DFT results

* α-cristobalite SiO₂(101) slab bearing 4.9 single silanols (≡Si-OH) per square nanometer of surface, band of the C-C stretch of CH3 bonded to C (mixed with the antisymmetric N-C stretch of CH2 bonded to C and N; rock of CH3 bonded to C; one mode per cell) at the reacting site after the step O-SiMe3* + SiH2(NEt2)2 → O-SiH2(NEt2)* + SiMe3(NEt2) (earlier: SiMe3(NMe2) binds at O-H and loses NMe2 as HNMe2), cell covering 1.6 square nanometres: DFT (PBEsol) (remark: such values missed their lab check in r2SCAN+rVV10; the product may have lower forms) harmonic frequency ω 1052 1/cm